compound & method & VBM of the film relative to the substrate [eV] & CBM of the film relative to the substrate [eV] \\
\hline
P-4m2 InGaP2(100) [zincblende (110)] on Pm-3m SrTiO3(100), fit 4 & r2SCAN+rVV10 with HSE06 band edges & 2.11 & 0.560 \\